{"formula": "tetragonal Cu2MgS4Si", "sg": "#121", "case": "(100) surface, 13.4 Å thin film", "xc": "LDA", "ionization energy [eV]": 5.8}